Simulation summary

With r²SCAN, we obtain for Sb-for-Si substitution at the (211) twin boundary in C11b MoSi₂ (A = 0.85 nm² per solute) (remark: not checked against measurements) an energy change on moving the solute from a substitutional site in bulk MoSi₂ to the most stable segregation site of -1.05 eV.